First-principles data

SnHfO₄ (Cmmm), -0.5% (001) biaxial strain; DFT-PBEsol; energy relative to the unstrained cell: 0.743 meV/atom; mean in-plane stress, positive in tension: -1.736 GPa
Pb3SiO8 (Cmmm); DFT-PBEsol; volume: 12 Å³ per atom
Au3VSe4 (P-43m), +1.5% biaxial strain in the (110) plane, other dimensions held; DFT (r2SCAN) (remark: without LO-TO splitting); top optical phonon: 285 cm⁻¹
Zn₂BeTe₃ (P3m1), at 2 gigapascals; DFT (r2SCAN) (remark: without LO-TO splitting); top optical phonon: 479 cm⁻¹
PdAuCa₂ (P4/mmm); rev-vdW-DF2; calculated band gap: 0.0 eV
Al₃Fe₂Mn (P4/mmm), at 8 gigapascals; hybrid DFT (HSE06); volume: 12 Å³ per atom
MoPd3Se8 (R-3); DFT (r2SCAN); density of states within about 0.4 eV of the Fermi level: 0.583 states/eV per atom; shear modulus (Hill average): 35.69 GPa; Young's modulus (Hill average): 95.52 GPa; highest zone-centre vibration of the computed cell: 229.1 cm⁻¹; energy of mixing from PdSe2 and MoSe2 in the Pbca structure: -11.36 meV/atom; Poisson's ratio (Hill average): 0.338
TaRhNi (P63/mmc); HISS; volume: 14 Å³ per atom
ZrCdRb₂O₄ (I-4); optB86b-vdW (remark: doubtful: it includes the strain energy of another functional's geometry); energy of formation: -2.2 eV per atom
NiTaGe (Pnma); vdW-DF-cx (remark: doubtful: it includes the strain energy of another functional's geometry); energy of formation: -0.4 eV per atom
TcKRb₂O₄ (I-4), at 10 gigapascals; DFT (r2SCAN) (remark: without LO-TO splitting); top optical phonon: 845 cm⁻¹
ZnRbSb (P-6m2), constrained to the KZnSb lattice; hybrid DFT (HSE06); mean distance to the nearest neighbour: 3.002 Å; mean distance from the Rb site to its 12 nearest neighbours: 3.769 Å
ScMgB₄ (Pmmm), superlattice period 1 + 1; mBEEF; density of states within about 0.4 eV of the Fermi level: 0.178 states/eV per atom
In4NAs3 (Amm2), -2.25% biaxial strain in the (001) plane, other dimensions held; v2-sregTM; calculated band gap: 0.0 eV
ordered GaTe₀.₅S₀.₅ (P-3m1), shear strain of +4.5% between the [1-100] and [0001] directions; PET-OMat-S+D3(BJ) (machine-learned potential); energy relative to the unstrained cell: 1.046 meV/atom; shear stress: 0.219 GPa
ScMoV4 (F-43m); PET-OMat-S (machine-learned potential) (remark: without LO-TO splitting); top optical phonon: 312 cm⁻¹
BaSrICl3 (R3m); optB88-vdW; energy of formation: -2.6 eV per atom
GaLiSi (P6₃/mmc); rSCAN; mean electron mass: 0.12 electron masses
alpha-Hf, -1% (10-10) biaxial strain; PET-MAD-S 1.6 (machine-learned potential); energy relative to the unstrained cell: 2.386 meV/atom; mean in-plane stress, positive in tension: -1.664 GPa
In₂Ga₃AsBi₄ (Imm2); DFT (r2SCAN); energy of formation: -0.1 eV per atom
Ca₂Ba₃As₄ (C2/m); DFT-PBEsol; shear modulus (Hill average): 19.21 GPa; Young's modulus (Hill average): 48.29 GPa; Poisson's ratio (Hill average): 0.257; longitudinal speed of sound in a polycrystal: 3.551 km/s; transverse speed of sound in a polycrystal: 2.030 km/s; elastic Debye temperature: 213.0 K
ScGdO₂ (R-3m), at 12 gigapascals; optB86b-vdW+U; net moment: 1.8 μB per atom
SrSbBiO₆ (P312), ε_[11-20] = -1.5%, uniaxial; OFR2; volume: 15 Å³ per atom
HfCs₂Cl₄Br₂ (C2/m); SCAN (remark: doubtful); mean electron mass: 2.16 electron masses